Calculated properties

crystal  symmetry  case  theory  remark  result
Pt3Sr2Zn6  P-62m  -  PET-OMat-S (machine-learned potential)  -  energy of formation -0.5 eV per atom
IrCu2Al3  P4/mmm  neutral Ir-on-Cu antisite, 24-atom cell  r²SCAN  -  density of states within about 0.4 eV of the Fermi level 0.271 states/eV per atom
Mg2S2TeZn  Cmc2_1  -  PET-MAD-S 1.6+D3(BJ) (machine-learned potential)  -  bulk modulus 56 GPa
SiSrZn  P6_3/mmc  -  PET-OMAD-S (machine-learned potential)  -  volume 23 Å³ per atom
(1 1 0) L10 PtV surface  -  17.0 Å film  HSE  -  density of states within about 0.2 eV of the Fermi level 0.638 states/eV per atom
SrRh2SiAs  I4mm  (100) surface, 6.2 Å film  MS-B86bl  doubtful: it includes the strain energy of another functional's geometry  surface energy 1.2 J/m²
Al2Rh3W  P4/mmm  -  HSE  -  density of states within about 0.2 eV of the Fermi level 0.181 states/eV per atom
LaCu3O4  Pm-3n  Fe substituting for Cu, 1 in 12  r²SCAN  -  largest spin moment on one atom 2.860 μB